First-principles data

When orthorhombic CNa5NiO5 (space group Pmm2) is calculated with r2SCAN+SOC, the magnetic anisotropy constant is 0.22 MJ/m³ and the magnetic anisotropy energy is 0.24 meV per magnetic atom. We ran r2SCAN meta-GGA on Sc2CrGaC (space group P4/mmm) and found that its volume is 16.0 Å³ per atom. When LaNi3Cu2 (space group P6/mmm) is calculated with r2SCAN meta-GGA, the shear modulus is 55.0 GPa, the Young's modulus is 145 GPa, the Poisson ratio is 0.32, the density is 8.47 g/cm³, the hydrostatic bulk modulus is 136 GPa and the universal anisotropy index is 0.13. We ran r2SCAN meta-GGA on cubic F6NaRhTl2 (space group Fm-3m) and found that its electrons per atom (filled shells, Tl 6s) is 1.9, its band centre from the valence band top (filled shells, Tl 6s) is -2.94 eV, its electrons per atom (filled shells, Tl 6p) is 0.4, its band centre from the valence band top (filled shells, Tl 6p) is -4.23 eV, its electrons per atom (filled shells, Rh 4d) is 7.1 and its band centre from the valence band top (filled shells, Rh 4d) is -1.83 eV. We ran r2SCAN meta-GGA on orthorhombic RhZr (space group Pnma) and found that its plasma frequency is 3.09 eV, its rms Fermi velocity is 4.13 ×10⁵ m/s, its resistivity times mean free path is 22.6 ×10⁻¹⁶ Ω m², its lowest plasma frequency is 2.80 eV, its highest plasma frequency is 3.26 eV and its resistivity times mean free path along best axis is 20.5 ×10⁻¹⁶ Ω m². When Ca2LaBiN (space group P4/mmm) is calculated with r2SCAN+rVV10, the nearest neighbours (Ca–N) is 2.46 Å, the nearest neighbours (La–N) is 2.51 Å and the nearest neighbours (La–Bi) is 3.49 Å. When C13H16N4O7 (space group P-1) is calculated with r2SCAN+rVV10, the electron mass (along a) is 8.8 m_e. We ran r2SCAN+rVV10 on BaCa2MgCl8 (space group P2/m) and found that its distance to the next valence band is 0.00 eV. We ran r2SCAN meta-GGA on monoclinic AgIn5Sn (space group C2/c) and found that its nearest neighbours (Ag–In) is 2.92 Å and its nearest neighbours (In–Sn) is 3.05 Å. When tetragonal Au2BaMg4 (space group P42/mnm) is calculated with r2SCAN meta-GGA, the elastic constant (C11) is 69.6 GPa, the elastic constant (C12) is 35.0 GPa, the elastic constant (C13) is 42.6 GPa, the elastic constant (C33) is 74.8 GPa, the elastic constant (C44) is 33.7 GPa and the elastic constant (C66) is 21.3 GPa. When rhombohedral Au2Mg2SrZn2 (space group R-3m) is calculated with r2SCAN meta-GGA, the interband ε2 (0.5 eV) is 58, the interband ε2 (0.75 eV) is 29, the interband ε2 (1 eV) is 23, the interband ε2 (1.25 eV) is 25, the interband ε2 (1.5 eV) is 12 and the interband ε2 (2 eV) is 6.6. We ran r2SCAN+U on monoclinic Cl2I4K2Np (space group C2/m) and found that its net magnetic moment is 0.00 μB per atom. When tetragonal B4CeCo4 (space group P42/nmc) is calculated with r2SCAN meta-GGA (remark: metallic, and in good metals electrons carry most of the heat), the bulk over shear modulus is 2.18, the longitudinal sound speed is 6.90 km/s, the transverse sound speed is 3.68 km/s, the mean sound speed is 4.11 km/s, the Debye temperature is 570 K and the minimum lattice thermal conductivity is 1.7 W/(m K). When tetragonal AsClRb4 (space group I41/amd) is calculated with r2SCAN+rVV10, the electrons per atom (filled shells, Rb 4p) is 6.0, the band centre from the valence band top (filled shells, Rb 4p) is -12.48 eV, the electrons per atom (filled shells, As 4s) is 1.8, the band centre from the valence band top (filled shells, As 4s) is -8.46 eV, the electrons per atom (filled shells, As 4p) is 4.7 and the band centre from the valence band top (filled shells, As 4p) is -0.38 eV. We ran r2SCAN+rVV10 on triclinic C18H14ClNO4 (space group P-1) and found that its energy above hull is 253 meV/atom, its cohesive energy is 5.19 eV/atom and its density is 1.55 g/cm³. When Ca2Rh4Sn3Sb (space group P-4m2) is calculated with r2SCAN meta-GGA, the width of hyperbolic range is 0.00 eV and the mean interband ε2 from 800 to 2500 nm is 40. We ran r2SCAN shifted to the HSE06 gap on Zn3Al2Cr12Se24 (space group I-4m2) and found that its calculated onset above band gap is 0.31 eV, its onset of direct absorption at 10 per μm is 2.06 eV, its direct absorption at 589 nm is 11 per μm and its efficiency of an ideal solar cell 0.5 μm thick by direct absorption is 24.8 %. We ran r2SCAN meta-GGA on orthorhombic Ag2Cl4HNa (space group Fmm2) and found that its nearest neighbours (H–Cl) is 1.56 Å, its nearest neighbours (Ag–Cl) is 2.72 Å and its nearest neighbours (Na–Cl) is 2.73 Å. We ran r2SCAN meta-GGA on orthorhombic AlMoO7V (space group Pnma) and found that its mean Bader charge (Al) is 2.62 e, its mean Bader charge (V) is 2.27 e, its mean Bader charge (Mo) is 2.83 e and its mean Bader charge (O) is -1.10 e. When cubic Be22Mo (space group Fd-3m) is calculated with r2SCAN meta-GGA, the elastic constant (C11) is 335 GPa, the elastic constant (C12) is 34.0 GPa and the elastic constant (C44) is 167 GPa. We ran r2SCAN meta-GGA on tetragonal Ge4La2Ni3Zn (space group P-4m2) and found that its bulk modulus is 112 GPa. We ran r2SCAN+rVV10 on hexagonal lead(II) oxide (space group P63mc) and found that its electrons per atom (filled shells, Pb 6s) is 1.7, its band centre from the valence band top (filled shells, Pb 6s) is -6.27 eV, its electrons per atom (filled shells, Pb 6p) is 1.2, its band centre from the valence band top (filled shells, Pb 6p) is -2.80 eV, its electrons per atom (filled shells, O 2p) is 4.9 and its band centre from the valence band top (filled shells, O 2p) is -2.58 eV. When monoclinic ClFeLiMoO4 (space group P21/m) is calculated with r2SCAN+U, the Neel temperature is 32 K, the mean field temperature is 82 K and the Curie Weiss temperature is -83 K. When monoclinic Ag3Sn2Sr2 (space group C2/m) is calculated with r2SCAN meta-GGA, the colour CIELAB (L*) is 81, the colour CIELAB (a*) is -2, the colour CIELAB (b*) is 5 and the colour CIELAB (C*) is 5. We ran r2SCAN+U on tetragonal cobalt chromate (space group I41md) and found that its interband ε2 (0.5 eV) is 23, its interband ε2 (0.75 eV) is 21, its interband ε2 (1 eV) is 18, its interband ε2 (1.25 eV) is 9.9, its interband ε2 (1.5 eV) is 6.8 and its interband ε2 (2 eV) is 3.1. We ran r2SCAN+rVV10 shifted to the HSE06 gap on monoclinic PS2SeZn (space group C2/m) and found that its refractive index at long wavelengths is 2.57, its electronic permittivity is 6.62, its refractive index at 589 nm is 2.72, its birefringence at long wavelengths is 0.382, its birefringence at 589 nm is 0.467 and its Abbe number is 14. We ran r2SCAN+rVV10 shifted to the HSE06 gap on tetragonal FeMnTe2 (space group P-4m2) and found that its calculated onset above band gap is 0.42 eV and its onset of direct absorption at 10 per μm is 2.04 eV. When monoclinic As3H2NaO12Zn3 (space group C2/c) is calculated with r2SCAN meta-GGA, the quadrupole coupling size (H) is 0.081 MHz and the highest NQR line (H) is 0.068 MHz. We ran r2SCAN meta-GGA on monoclinic Ag2GeS3 (space group Cc) and found that its mean Bader basin volume (Ag) is 21.8 Å³, its mean Bader basin volume (Ge) is 13.5 Å³ and its mean Bader basin volume (S) is 25.4 Å³. When C24H18Cl4N2O8 (space group P-1) is calculated with r2SCAN+rVV10 shifted to the HSE06 gap, the refractive index at 589 nm (at 47° from a) is 1.67, the refractive index at 589 nm (at 23° from b) is 2.06 and the refractive index at 589 nm (at 23° from c) is 2.20. When tetragonal Ni2SbSnTi2 (space group I-42d) is calculated with r2SCAN meta-GGA, the quadrupole coupling size (Ni) is 3.56 MHz, the highest NQR line (Ni) is 2.01 MHz, the field gradient Vzz (Sn) is -0.70 ×10²¹ V/m², the field gradient's asymmetry (Sn) is 0.00, the field gradient Vzz (Sb) is 0.97 ×10²¹ V/m² and the field gradient's asymmetry (Sb) is 0.00. When C7H7CuINO2 (space group P21/c) is calculated with r2SCAN+rVV10 shifted to the HSE06 gap, the calculated onset above band gap is 0.06 eV, the onset of direct absorption at 10 per μm is 4.73 eV, the direct absorption at 589 nm is 0.87 per μm and the efficiency of an ideal solar cell 0.5 μm thick by direct absorption is 17.9 %.